## Mo$_{3}$W$_{5}$ [Im$\bar{3}$m, no. 229]
LDA results
remark: doubtful
density of states within about 0.2 eV of the Fermi level: 0.499 states/eV per atom

## NiPdGe$_{2}$Si$_{2}$ [R$\bar{3}$m, no. 166]
r2SCAN results
density of states within about 0.2 eV of the Fermi level: 0.332 states/eV per atom

## Al$_{5}$P$_{4}$As [I$\bar{4}$m2, no. 119], -3.6% [100] uniaxial strain
PET-OMAD-S (machine-learned potential) results
energy relative to the unstrained cell: 10.02 meV/atom
uniaxial stress, positive in tension: -4.237 GPa

## Ag$_{2}$PtNiO$_{4}$ [P2/m, no. 10]
PBEsol results
volume: 12.6 Å³/atom

## Mg2SiGeSe6 [R3]
PBEsol results
remark: doubtful: the gap is so narrow that the bands may be inverted
hole mass (harmonic mean over directions): 0.483 m_e

## YRbSSe [R3m, no. 160]
PET-OMAD-S+D3(BJ) (machine-learned potential) results
elastic constant C44: 33.35 GPa
Poisson's ratio (Hill average): 0.245
longitudinal speed of sound in a polycrystal: 4.373 km/s
transverse speed of sound in a polycrystal: 2.541 km/s
elastic Debye temperature: 280.7 K

## Al$_{3}$NP$_{2}$ [Imm2, no. 44]
PBEsol results
formation energy: -0.73 eV/atom

## PdRuTi$_{4}$ [P4/mmm, no. 123], (001)-plane biaxial strain: -2%
HSE06 results
lowest optical phonon at the zone centre (negative if imaginary): 105.1 cm⁻¹